[HSEsol] HfRu4Zn2Ge (space group P4/mmm): density of states within about 0.2 eV of the Fermi level = 0.642 states/eV per atom
[HSE06 hybrid DFT] HfZrNi₄Al₂ intermetallic (space group P-6m2): lowest optical phonon at the zone centre (negative if imaginary) = 117.5 cm⁻¹
[DFT-LDA] 1T-TiTe2 (space group P-3m1), +1% uniaxial strain along [1-100] (remark: without LO-TO splitting): top optical phonon = 276 cm⁻¹
[DFT (PBEsol)] yttrium zirconium scandium phosphide (Y₂ZrScP₂) (space group Immm), +1.6% biaxial strain parallel to (001): calculated band gap = 0.00 eV
[PET-MAD-S 1.6 (machine-learned potential)] monoclinic gallium oxide: mean lattice thermal conductivity at 300 K = 16.50 W/(m K), mean lattice thermal conductivity at 300 K with a single isotope of each element = 16.67 W/(m K) [observed: thermal conductivity 21 W/(m K) (β)]
[HSE06 hybrid DFT] MgHg₃S₂Te₂ (space group R3m), +2% (0001) biaxial strain, out-of-plane dimension fixed: calculated band gap = 0.00 eV
[HSE06 hybrid DFT] platinum diphosphide (space group C2/c): calculated smallest direct gap = 0.848 eV
[HSE06 hybrid DFT] AcHgO₆I (space group P312), +3% (0001) biaxial strain, out-of-plane dimension fixed: calculated band gap = 2.77 eV